Simulation summary

PBE predicts that monoclinic IrPt₄Al₇ (space group P2/m, No. 10) (at 8 GPa) has a cell volume per atom of 16.5 Å^3/atom.
SevenNet-0 (machine-learned potential) gives rhombohedral Hf₅CN₄ (space group R-3m, No. 166) (+0.75% biaxial strain in the (0001) plane) a cell volume per atom of 11.9 Å^3/atom.